Calculated properties

When a neutral Mo-on-W antisite defect (Mo_W) in ordered W0.5Mo0.5Si2 (C2/m, no. 12) (36-atom cell) is calculated with rev-vdW-DF2, the density of states N(E) averaged over approximately E_F ± 0.4 eV is 0.119 states/eV per atom.